With PBEsol, we obtain for GeNbTi in Pmm2 a lowest optical phonon at the zone centre (negative if imaginary) of 95.64 cm⁻¹, an electron-phonon coupling constant λ of 0.274 and an electrons' mean free path at 300 K of 6.656 nm.

Calculations on AlAs3Ga2 in P3m1 ((0001)-plane biaxial strain: +3.6%) with PBEsol yield a lowest optical phonon at the zone centre (negative if imaginary) of 37.79 cm⁻¹.

With r2SCAN, we obtain for As3BiSiSnZn2 in P1 a lowest optical phonon at the zone centre (negative if imaginary) of 56.94 cm⁻¹.

With PET-OMat-S (machine-learned potential), we obtain for In4AsP3 in Pm-3m a lowest optical phonon at the zone centre (negative if imaginary) of 31.48 cm⁻¹.